Calculated properties

When triclinic Co8Al3Si5 (P1) is calculated with r2SCAN, the mean interatomic distance between aluminum and its 13 nearest neighbouring atoms is 2.570 angstrom.